Task: estimate the PBEsol result for Cl-doped Cu Σ5 (210)[001] symmetric tilt grain boundary (fcc) (one impurity atom per 0.86 nm²) (remark: only its sign in r2SCAN was checked against measurements).
Answer: Rice-Wang change in the work of separation per solute atom (negative if embrittling) (solute left where the cleavage finds it) -2.79 eV

Task: estimate the RPBE result for hafnium at the Σ5 (310)[001] symmetric tilt grain boundary in bcc molybdenum (one impurity atom per 0.78 nm²) (remark: only its sign in r2SCAN was checked against measurements).
Answer: Rice-Wang change in the work of separation per solute atom (negative if embrittling) (solute at its most stable site on either fracture surface) -0.51 eV